Computed values

Within rev-vdW-DF2//r²SCAN+rVV10, the reaction O-H* + Si2Cl6 → O-Si(SiCl3)Cl2* + HCl on methylated a-SiO2 slab modeling SiOCH, bearing 2.8 Si-CH3 groups and 1.4 OH groups per nm² (simulation cell cross-section 1.45 nm²) (remark: r2SCAN+rVV10 missed its lab check on barriers; one patch of a glass that a learned potential made; the slab may have a lower form) is found to have an activation energy from the adsorbed state of 0.84 eV and an ETS relative to the separated reactants of 0.34 eV.

Within optB88-vdW//r²SCAN+rVV10, the reaction N-H* + Ru(EtCp)(dmpd) → N-Ru(dmpd)* + EtCpH (Ru(EtCp)(dmpd) = (2,4-dimethylpentadienyl)(ethylcyclopentadienyl)ruthenium) at a full inhibitor layer of butanal (bound by butanal → C4H8O*; 0.9 per nm²) on amorphous Si3N4 with 4.3 NH2 and 4.3 NH per nm² (1.16 nm² cell) (remark: not checked against measurements; crowded by its periodic images; its edge-sharing tetrahedra may be unusually reactive; one patch of a glass that a learned potential made; the slab has a lower form) is found to have an activation energy from the adsorbed state of 2.03 eV.

The reaction Si2H5* → SiH* + SiH4(g) (elimination from an adsorbed fragment; the group's SiH3 leaves with one of its own H atoms) at two bonded surface atoms (Si-Si2H5 and Si-H) on H/Si(110) surface, H-covered everywhere but the reaction site (periodic surface cell, 1.25 nm²) was studied in RPBE//r²SCAN+rVV10 (remark: not checked against measurements; no saddle was found), where its E_act equals 1.69 eV.

Within rev-vdW-DF2//r²SCAN+rVV10, the etch step (*Si)2GeCl2 + Cl(g) → (*Si)GeCl3 + *Si• (Cl• breaking the Ge-Si back bond, from the Ge side; once the site has reacted with 1 Cl2) on Si0.5Ge0.5(100)-(2×1) with one Cl per dimer atom (starting geometry around one Ge atom: Ge-Cl bonds of 2.14 and 2.24 Å, Ge-Si bonds of 2.37 and 2.46 Å, in a cell of 1.22 nm²) (remark: r2SCAN+rVV10 missed its lab check on barriers; includes the strain of a crowded layer; its electronic state is in doubt; one random arrangement of the alloy; semilocal DFT tends to lower or remove radicals' barriers; the etchant has already bound at the start; the path was followed in a higher electronic state; the saddle may be that of another motion) is found to have an activation barrier relative to the initial state of 0.08 eV.